Computed values

## monoclinic Ca₃Ga₄Ge₆ (C2/m, no. 12)
DFT-r2SCAN results
average QTAIM atomic volume of Ca: 14.3 Å3
average QTAIM atomic volume of Ga: 19.7 Å3
average QTAIM atomic volume of Ge: 25.8 Å3

## tetragonal CeOs₄B₄ (P4₂/n, no. 86)
DFT-r2SCAN results
average QTAIM atomic volume of Ce: 18.6 Å3
average QTAIM atomic volume of Os: 16.1 Å3
average QTAIM atomic volume of B: 7.7 Å3

## novgorodovaite (Ca₂(C₂O₄)Cl₂·2H₂O)
DFT-r2SCAN results
average QTAIM atomic volume of Ca: 12.1 Å3
average QTAIM atomic volume of H: 1.9 Å3
average QTAIM atomic volume of C: 4.6 Å3
average QTAIM atomic volume of O: 14.8 Å3
average QTAIM atomic volume of Cl: 29.3 Å3

## Pd5Cu4Ga (P4/mmm)
DFT-r2SCAN results
average QTAIM atomic volume of Pd: 15.8 Å3
average QTAIM atomic volume of Cu: 11.0 Å3
average QTAIM atomic volume of Ga: 11.1 Å3

## triclinic IBr₂ (P-1, no. 2)
r2SCAN+rVV10 results
average QTAIM atomic volume of I: 34.2 Å3
average QTAIM atomic volume of Br: 37.4 Å3

## orthorhombic Zr₂Ir₂Zn (Immm, no. 71)
DFT-r2SCAN results
average QTAIM atomic volume of Zr: 13.9 Å3
average QTAIM atomic volume of Ir: 23.9 Å3
average QTAIM atomic volume of Zn: 13.8 Å3

## orthorhombic CuPtO₂ (Pmmm, no. 47)
r2SCAN+U results
average QTAIM atomic volume of Cu: 11.5 Å3
average QTAIM atomic volume of Pt: 16.2 Å3
average QTAIM atomic volume of O: 10.0 Å3

## monoclinic Sr₂Mg₆Zn (C2/m, no. 12)
DFT-r2SCAN results
average QTAIM atomic volume of Sr: 23.6 Å3
average QTAIM atomic volume of Mg: 25.8 Å3
average QTAIM atomic volume of Zn: 46.7 Å3